First-principles data

Al5 P4 Sb1 (Imm2); mTASK (remark: doubtful); electron effective mass m* 0.31 m_0
Au2 Ca1 Ge1 S2 Se2 (C2); DFT (r2SCAN); electron effective mass m* 0.33 m_0
Cu2SiSe3 (Cmc21); HISS (remark: doubtful); electron effective mass m* 0.18 m_0
Bi1 Ca1 Mg2 P1 (P3m1); hybrid DFT (HSE06) (remark: doubtful); electron effective mass m* 0.16 m_0
Cs1 Hg2 Se4 Tl1 (I222); DFT (PBEsol); electron effective mass m* 0.32 m_0
HgGaTeI (P3m1), sheet, 2 layers; rVV10; electron effective mass m* 0.11 m_0
Hg2 S2 Se1 Sn4 Te3 (Pm); mBJ; electron effective mass m* 0.20 m_0
Ag3 Au1 S2 (Ibam); MS1; electron effective mass m* 0.55 m_0
Br1 I1 S2 Sc2 (Pmm2), two-dimensional (2D) nanosheet, 1L; DFT (LDA) (remark: doubtful); electron effective mass m* 0.70 m_0
Al3 As1 Sb2 (I-4m2); DFT (r2SCAN); electron effective mass m* 0.19 m_0
Cl3 Rb1 Sn1 (Amm2); MS0; electron effective mass m* 0.40 m_0
Li2 Mg1 Na2 Te4 Zn1 (Cm); DFT (LDA); electron effective mass m* 0.15 m_0
At2 Pb1 (P63mc), two-dimensional (2D) nanosheet, 2 ML; r2SCAN+rVV10; electron effective mass m* 0.19 m_0
Br2 S2 Zr1 (P-1), two-dimensional (2D) nanosheet, 2 ML; rVV10; electron effective mass m* 3.11 m_0
Cr1 Mg6 N8 W1 (Cm); DFT (r2SCAN); electron effective mass m* 2.17 m_0
Ga3SeS2 (Cm); TM (remark: doubtful); electron effective mass m* 0.20 m_0
Cd3 Mg1 Te5 Zn1 (R3m); DFT (PBEsol); electron effective mass m* 0.08 m_0
LiScTi2O6 (Pmc21); DFT (PBEsol); electron effective mass m* 2.23 m_0
Pt1 S10 Sn4 (C2/m), two-dimensional (2D) nanosheet, 1L; rev-vdW-DF2 (remark: doubtful); electron effective mass m* 0.52 m_0
In2 N3 Sc1 (P-3m1); r2SCAN+D3(BJ)-ATM; electron effective mass m* 0.18 m_0
Au1 Hg1 S1 (C2/m); SCAN+rVV10; electron effective mass m* 0.21 m_0
As1 Ba4 Br5 (Immm); r2SCAN+rVV10; electron effective mass m* 0.48 m_0
Al1 Hf2 Ni2 Sb1 (I-42d); DFT (PBEsol); electron effective mass m* 0.51 m_0
Cs1 Te1 Tl1 (P3m1); DFT (r2SCAN); electron effective mass m* 0.85 m_0